Simulation summary

crystal  symmetry  theory  remark  result
LaMgNiSi<sub>2</sub>  I-4m2, tetragonal  MACE-MPA-0 (machine-learned potential)  -  elastic constant C44 67.04 GPa; Poisson's ratio (Hill average) 0.238; longitudinal speed of sound in a polycrystal 5.975 km/s; transverse speed of sound in a polycrystal 3.502 km/s; elastic Debye temperature 436.6 K
Mg2NiAu  Fm-3m  r2SCAN  -  elastic constant C44 69.26 GPa; Poisson's ratio (Hill average) 0.359
AgAlZr<sub>2</sub>  P4/mmm, tetragonal  PET-OMAD-S (machine-learned potential)  -  elastic constant C44 69.66 GPa; Poisson's ratio (Hill average) 0.305; longitudinal speed of sound in a polycrystal 4.810 km/s; transverse speed of sound in a polycrystal 2.547 km/s; elastic Debye temperature 318.5 K
LaLuO<sub>2</sub>  R-3m, rhombohedral  SevenNet-l3i5 (machine-learned potential)  -  elastic constant C44 31.53 GPa; Poisson's ratio (Hill average) 0.315; longitudinal speed of sound in a polycrystal 4.300 km/s; transverse speed of sound in a polycrystal 2.236 km/s; elastic Debye temperature 300.0 K
Ba<sub>2</sub>SrZn<sub>2</sub>  P-3m1, trigonal  MACE-MPA-0 (machine-learned potential)  -  elastic constant C44 12.62 GPa; Poisson's ratio (Hill average) 0.265; longitudinal speed of sound in a polycrystal 2.826 km/s; transverse speed of sound in a polycrystal 1.598 km/s; elastic Debye temperature 156.1 K
AlAsGaSb  R3m, rhombohedral  PBEsol  -  elastic constant C44 29.66 GPa; Poisson's ratio (Hill average) 0.264; Vickers hardness (empirical estimate) 4.906 GPa; longitudinal speed of sound in a polycrystal 4.652 km/s; transverse speed of sound in a polycrystal 2.634 km/s; elastic Debye temperature 294.3 K
CuNi<sub>2</sub>Pt<sub>3</sub>  P4/mmm, tetragonal  r2SCAN  doubtful  elastic constant C44 119.7 GPa; Poisson's ratio (Hill average) 0.325; longitudinal speed of sound in a polycrystal 4.638 km/s; transverse speed of sound in a polycrystal 2.361 km/s; elastic Debye temperature 332.9 K
AsLa<sub>2</sub>S  P4/mmm, tetragonal  PET-OMAD-S (machine-learned potential)  -  elastic constant C44 8.95 GPa; Poisson's ratio (Hill average) 0.355; longitudinal speed of sound in a polycrystal 4.176 km/s; transverse speed of sound in a polycrystal 1.982 km/s; elastic Debye temperature 221.7 K
Ti<sub>3</sub>Zn<sub>4</sub>Zr  P4mm, tetragonal  PET-MAD-S 1.6 (machine-learned potential)  -  elastic constant C44 70.70 GPa; Poisson's ratio (Hill average) 0.275; longitudinal speed of sound in a polycrystal 4.973 km/s; transverse speed of sound in a polycrystal 2.769 km/s; elastic Debye temperature 361.8 K
As<sub>2</sub>CsNa<sub>3</sub>Rb<sub>2</sub>  R-3m, rhombohedral  PBEsol  -  elastic constant C44 7.82 GPa; highest zone-centre vibration of the computed cell 269.7 cm⁻¹; Poisson's ratio (Hill average) 0.294; longitudinal speed of sound in a polycrystal 2.643 km/s; transverse speed of sound in a polycrystal 1.428 km/s; elastic Debye temperature 142.4 K
Ge<sub>2</sub>HfO<sub>8</sub>Zr  I-4, tetragonal  PET-MAD-S 1.6 (machine-learned potential)  -  elastic constant C44 79.67 GPa; Poisson's ratio (Hill average) 0.310; longitudinal speed of sound in a polycrystal 7.066 km/s; transverse speed of sound in a polycrystal 3.709 km/s; elastic Debye temperature 566.0 K
AlLiO<sub>4</sub>Si  I-4, tetragonal  PET-MAD-S 1.6 (machine-learned potential)  -  elastic constant C44 60.77 GPa; Poisson's ratio (Hill average) 0.226; longitudinal speed of sound in a polycrystal 6.891 km/s; transverse speed of sound in a polycrystal 4.101 km/s; elastic Debye temperature 599.0 K
Ta2Mo3  I4/mmm  EAM (force field)  -  elastic constant C44 101.3 GPa; Poisson's ratio (Hill average) 0.318; longitudinal speed of sound in a polycrystal 5.206 km/s; transverse speed of sound in a polycrystal 2.692 km/s; elastic Debye temperature 352.7 K
Au<sub>3</sub>MgMo<sub>2</sub>  P4/mmm, tetragonal  SevenNet-l3i5 (machine-learned potential)  -  elastic constant C44 51.86 GPa; Poisson's ratio (Hill average) 0.398; longitudinal speed of sound in a polycrystal 3.835 km/s; transverse speed of sound in a polycrystal 1.580 km/s; elastic Debye temperature 206.4 K
AuGeHf<sub>4</sub>N<sub>2</sub>  P-6m2, hexagonal  MACE-MPA-0 (machine-learned potential)  -  elastic constant C44 67.36 GPa; Poisson's ratio (Hill average) 0.329; longitudinal speed of sound in a polycrystal 4.101 km/s; transverse speed of sound in a polycrystal 2.069 km/s; elastic Debye temperature 276.5 K
C<sub>2</sub>PTi<sub>4</sub>Zn  P-6m2, hexagonal  MACE-MPA-0 (machine-learned potential)  -  elastic constant C44 97.36 GPa; Poisson's ratio (Hill average) 0.270; longitudinal speed of sound in a polycrystal 7.555 km/s; transverse speed of sound in a polycrystal 4.243 km/s; elastic Debye temperature 596.2 K
TaVCN  P-3m1  PET-MAD-S 1.6 (machine-learned potential)  -  elastic constant C44 244.1 GPa; Poisson's ratio (Hill average) 0.207; longitudinal speed of sound in a polycrystal 6.932 km/s; transverse speed of sound in a polycrystal 4.214 km/s; elastic Debye temperature 641.7 K
HIOSr  P6<sub>3</sub>mc, hexagonal  MACE-MPA-0 (machine-learned potential)  -  elastic constant C44 4.85 GPa; Poisson's ratio (Hill average) 0.362; longitudinal speed of sound in a polycrystal 3.383 km/s; transverse speed of sound in a polycrystal 1.574 km/s; elastic Debye temperature 184.5 K
ScYZn<sub>2</sub>  P4/mmm, tetragonal  PET-MAD-S 1.6 (machine-learned potential)  -  elastic constant C44 44.21 GPa; Poisson's ratio (Hill average) 0.268; longitudinal speed of sound in a polycrystal 4.684 km/s; transverse speed of sound in a polycrystal 2.638 km/s; elastic Debye temperature 319.0 K
Ag<sub>2</sub>As<sub>2</sub>BaCa  P-3m1, trigonal  LDA+SOC  -  elastic constant C44 34.35 GPa; Poisson's ratio (Hill average) 0.261; longitudinal speed of sound in a polycrystal 4.143 km/s; transverse speed of sound in a polycrystal 2.357 km/s; elastic Debye temperature 274.3 K
Au<sub>2</sub>RhZn<sub>4</sub>  I4/mmm, tetragonal  PET-OMat-S (machine-learned potential)  -  elastic constant C44 55.89 GPa; Poisson's ratio (Hill average) 0.325; longitudinal speed of sound in a polycrystal 4.018 km/s; transverse speed of sound in a polycrystal 2.046 km/s; elastic Debye temperature 267.3 K
MgTiRhGa  F-43m  PBEsol  -  elastic constant C44 101.8 GPa; Poisson's ratio (Hill average) 0.335
KNaRbSb  P6<sub>3</sub>mc, hexagonal  PET-OMAD-S (machine-learned potential)  -  elastic constant C44 7.30 GPa; Poisson's ratio (Hill average) 0.240; longitudinal speed of sound in a polycrystal 2.942 km/s; transverse speed of sound in a polycrystal 1.721 km/s; elastic Debye temperature 168.5 K
AlMg<sub>2</sub>Sc  P4/mmm, tetragonal  HSE06  -  elastic constant C44 54.32 GPa
GaInScY  F-43m, cubic  PBEsol  -  elastic constant C44 51.30 GPa; Poisson's ratio (Hill average) 0.341
InN<sub>8</sub>Sc<sub>7</sub>  I4/mmm, tetragonal  SevenNet-l3i5+D3(BJ) (machine-learned potential)  -  elastic constant C44 133.1 GPa; Poisson's ratio (Hill average) 0.234; longitudinal speed of sound in a polycrystal 8.879 km/s; transverse speed of sound in a polycrystal 5.229 km/s; elastic Debye temperature 766.0 K
AuBaCaSb  F-43m, cubic  PBEsol  -  elastic constant C44 8.21 GPa; Poisson's ratio (Hill average) 0.355; longitudinal speed of sound in a polycrystal 2.960 km/s; transverse speed of sound in a polycrystal 1.405 km/s; elastic Debye temperature 152.1 K
Ga<sub>2</sub>In<sub>3</sub>P<sub>2</sub>Sb<sub>3</sub>  R3m, rhombohedral  SevenNet-l3i5 (machine-learned potential)  -  elastic constant C44 16.99 GPa; Poisson's ratio (Hill average) 0.296; Vickers hardness (empirical estimate) 2.729 GPa; longitudinal speed of sound in a polycrystal 3.501 km/s; transverse speed of sound in a polycrystal 1.884 km/s; elastic Debye temperature 202.2 K
CdMg<sub>2</sub>O<sub>6</sub>Zn<sub>3</sub>  P3m1, trigonal  MACE-MPA-0 (machine-learned potential)  -  elastic constant C44 56.10 GPa; Poisson's ratio (Hill average) 0.319; longitudinal speed of sound in a polycrystal 6.399 km/s; transverse speed of sound in a polycrystal 3.298 km/s; elastic Debye temperature 501.6 K
CuGaLaMg  F-43m, cubic  PBEsol  -  elastic constant C44 30.16 GPa; Drude plasma energy (mean over directions) 4.914 eV; resistivity times mean free path, ρλ (mean over directions) 13.55 10⁻¹⁶ Ω m²; Poisson's ratio (Hill average) 0.311; longitudinal speed of sound in a polycrystal 4.146 km/s; transverse speed of sound in a polycrystal 2.172 km/s
BiRbZn  P-6m2, hexagonal  PET-OMat-S (machine-learned potential)  -  elastic constant C44 6.20 GPa; Poisson's ratio (Hill average) 0.229; longitudinal speed of sound in a polycrystal 2.546 km/s; transverse speed of sound in a polycrystal 1.509 km/s; elastic Debye temperature 147.7 K
Fr<sub>2</sub>I<sub>6</sub>InSc  Fm-3m, cubic  PBEsol  -  elastic constant C44 2.77 GPa; Poisson's ratio (Hill average) 0.328; longitudinal speed of sound in a polycrystal 2.151 km/s; transverse speed of sound in a polycrystal 1.088 km/s; elastic Debye temperature 102.0 K